Computed values

Crystal	Space group	Functional	K0 [GPa]
orthorhombic BiScO4 (bismuth scandium oxide)	Pca21, No. 29	DFT (r2SCAN)	142